Calculated properties

The initial uptake of RuO4 after the inhibitor trimethoxy(propyl)silane (100 Pa; a full layer wherever it stays) on uncovered TiN(100) vs. amorphous Si3N4 functionalized with NH2 at 4.3/nm² and NH at 4.3/nm² (precursor at 10 Pa) was studied in transition-state theory on optB88-vdW//r2SCAN+rVV10 (no better than guessing on published processes) (remark: r2SCAN+rVV10 missed its lab check on sticking probabilities; first steps on ideal surfaces, not a film's selectivity; one patch of a glass that a learned potential made; the slab has a lower form; this approach missed its lab check on selectivity), where its log10 of the uptake rate on TiN(100) over that on Si3N4 (150 °C) equals 7.9 and its log10 of the uptake rate on TiN(100) over that on Si3N4 (250 °C) equals 7.3.